DFT results

PBEsol + non-self-consistent spin-orbit coupling on rescaled r2SCAN geometries gives a free-standing 0.48 nm diameter [10-10] nanowire of Re (space group P63/mmc) (6 atoms per repeat, 300 K, current along the wire) (remark: not checked against measurements; functionals differ widely on its moments; very sensitive to the Fermi level) a G_ball of 1.08 G₀, a Sharvin conductance per unit area of 0.456 ×10¹⁵ S/m², an area-normalized ballistic conductance relative to bulk of 0.468 and a bulk-normalized conductivity (CRTA, same τ as bulk) of 0.133.
DFT-r2SCAN gives a free-standing [0001] NW (diameter 1.25 nm) of trigonal Pt2Al3 (space group #164) (wire stoichiometry Al24Pt16, 40 atoms in the 1D unit cell, temperature 300 K, axial current flow) (remark: not checked against measurements) a Sharvin conductance at a Fermi-level offset of -0.2 eV of 8.01 G₀, a Sharvin conductance at a Fermi-level offset of -0.1 eV of 7.16 G₀, a Sharvin conductance at a Fermi-level offset of +0.1 eV of 8.22 G₀ and a Sharvin conductance at a Fermi-level offset of +0.2 eV of 7.14 G₀.
PBEsol on rescaled r2SCAN geometries gives a free-standing [0001] NW (diameter 1.24 nm) of hexagonal Pd2Si (space group #189) (wire stoichiometry Pd20Si10, 30 atoms in the 1D unit cell, temperature 300 K, axial current flow) (remark: not checked against measurements) a Sharvin conductance at a Fermi-level offset of -0.2 eV of 7.98 G₀, a Sharvin conductance at a Fermi-level offset of -0.1 eV of 6.41 G₀, a Sharvin conductance at a Fermi-level offset of +0.1 eV of 4.44 G₀ and a Sharvin conductance at a Fermi-level offset of +0.2 eV of 5.35 G₀.
PBEsol + non-self-consistent spin-orbit coupling on rescaled r2SCAN geometries predicts that a free-standing 1.08 nm diameter [2-1-10] nanowire of NbSi2 (space group P6222) (30 atoms per repeat, as Nb10Si20, 300 K, current along the wire) (remark: not checked against measurements; partly reconstructed from the ideal cut; functionals differ widely on its moments; its moments gain little, and may vanish with more k-points; very sensitive to the Fermi level) has a G_ball of 2.00 G₀, a Sharvin conductance per unit area of 0.171 ×10¹⁵ S/m², an area-normalized ballistic conductance relative to bulk of 0.473 and a bulk-normalized conductivity (CRTA, same τ as bulk) of 0.211.
DFT-r2SCAN predicts that a free-standing 1.36 nm diameter [110] nanowire of ScAl (space group Pm-3m) (36 atoms per repeat, as Al18Sc18, 300 K, current along the wire) (remark: not checked against measurements; magnetic here, unlike the bulk, perhaps spuriously; functionals differ widely on its moments) has a G_ball of 3.27 G₀, a Sharvin conductance per unit area of 0.175 ×10¹⁵ S/m², an area-normalized ballistic conductance relative to bulk of 0.453, a bulk-normalized conductivity (CRTA, same τ as bulk) of 0.207 and a relative contribution of the majority spin channel to the total ballistic conductance of 56 %.
RPBE on rescaled r2SCAN geometries predicts that a free-standing [001] NW (diameter 0.49 nm) of tetragonal Ta2Si (space group #140) (wire stoichiometry Ta4Si2, 6 atoms in the 1D unit cell, temperature 300 K, axial current flow) (remark: not checked against measurements; very sensitive to the Fermi level; run without spin, though it may be magnetic) has a G_ball of 0.973 G₀, a Sharvin conductance per unit area of 0.389 ×10¹⁵ S/m², an area-normalized ballistic conductance relative to bulk of 0.783 and a bulk-normalized conductivity (CRTA, same τ as bulk) of 0.453.
PBEsol on rescaled r2SCAN geometries predicts that a free-standing 0.74 nm diameter [10-10] nanowire of Pd2Al3 (space group P-3m1) (20 atoms per repeat, as Al12Pd8, 300 K, current along the wire) (remark: not checked against measurements; partly reconstructed from the ideal cut; a lower structure may have been missed; very sensitive to the Fermi level) has a Sharvin conductance at a Fermi-level offset of -0.2 eV of 1.29 G₀, a Sharvin conductance at a Fermi-level offset of -0.1 eV of 1.19 G₀, a Sharvin conductance at a Fermi-level offset of +0.1 eV of 3.20 G₀ and a Sharvin conductance at a Fermi-level offset of +0.2 eV of 2.37 G₀.
PBEsol on rescaled r2SCAN geometries predicts that a free-standing 1.07 nm diameter [110] nanowire of AuAl2 (space group Fm-3m) (21 atoms per repeat, as Al14Au7, 300 K, current along the wire) (remark: not checked against measurements; partly reconstructed from the ideal cut) has a G_ball of 6.61 G₀, a Sharvin conductance per unit area of 0.575 ×10¹⁵ S/m², an area-normalized ballistic conductance relative to bulk of 0.801 and a bulk-normalized conductivity (CRTA, same τ as bulk) of 0.548.
RPBE on rescaled r2SCAN geometries gives a free-standing [100] NW (diameter 0.59 nm) of cubic OsAl (space group #221) (wire stoichiometry Al3Os3, 6 atoms in the 1D unit cell, temperature 300 K, axial current flow) (remark: not checked against measurements; its moments gain little, and may vanish with more k-points) a Sharvin conductance at a Fermi-level offset of -0.2 eV of 4.75 G₀, a Sharvin conductance at a Fermi-level offset of -0.1 eV of 5.40 G₀, a Sharvin conductance at a Fermi-level offset of +0.1 eV of 3.96 G₀ and a Sharvin conductance at a Fermi-level offset of +0.2 eV of 3.18 G₀.
DFT-r2SCAN gives a free-standing 0.43 nm diameter [110] nanowire of HfN (space group Fm-3m) (4 atoms per repeat, as Hf2N2, 300 K, current along the wire) (remark: not checked against measurements; magnetic here, unlike the bulk, perhaps spuriously) a Sharvin conductance at a Fermi-level offset of -0.2 eV of 0.000 G₀, a Sharvin conductance at a Fermi-level offset of -0.1 eV of 0.000 G₀, a Sharvin conductance at a Fermi-level offset of +0.1 eV of 0.000 G₀ and a Sharvin conductance at a Fermi-level offset of +0.2 eV of 0.000 G₀.
DFT-r2SCAN predicts that a free-standing [110] NW (diameter 1.84 nm) of cubic TiN (space group #225) (wire stoichiometry Ti42N42, 84 atoms in the 1D unit cell, temperature 300 K, axial current flow) (remark: not checked against measurements; magnetic here, unlike the bulk, perhaps spuriously; the k-mesh may miscount a channel) has a Sharvin conductance at a Fermi-level offset of -0.2 eV of 13.0 G₀, a Sharvin conductance at a Fermi-level offset of -0.1 eV of 11.2 G₀, a Sharvin conductance at a Fermi-level offset of +0.1 eV of 14.7 G₀ and a Sharvin conductance at a Fermi-level offset of +0.2 eV of 16.4 G₀.
DFT-r2SCAN gives a free-standing 1.28 nm diameter [110] nanowire of Al3Hf (space group I4/mmm) (D022 structure, 42 atoms per repeat, as Al31Hf11, 300 K, current along the wire) (remark: not checked against measurements) a Sharvin conductance at a Fermi-level offset of -0.2 eV of 5.67 G₀, a Sharvin conductance at a Fermi-level offset of -0.1 eV of 5.20 G₀, a Sharvin conductance at a Fermi-level offset of +0.1 eV of 6.08 G₀ and a Sharvin conductance at a Fermi-level offset of +0.2 eV of 6.89 G₀.